La6Ge2Te3Se (C2/m), (100) surface, ending in LaGeTe over La; r²SCAN+rVV10; work function Φ: 3.25 eV
Be3O4Sr (P-62c, hexagonal), O vacancy, site 2d at 2/3 1/3 0.25; r²SCAN with HSE06 band edges (remark: further charges may be stable); unpaired-electron count n_unp at a net charge of +2: 0.00; unpaired-electron count n_unp at a net charge of +1: 1; unpaired-electron count n_unp at a net charge of 0: 0.00
(110)-oriented C9H7BrCuN3O2 surface (P-1, triclinic), outermost layer CuH, subsurface H; r²SCAN+rVV10; E − E_VBM of occupied surface states: 0.21 eV; directionally averaged tensile surface stress: -0.1 N/m
diamond-cubic Ge (Fd-3m), B on Ge's site next to B on Ge's site; DFT-HSE06; net spin moment at charge -2: 0 μ_B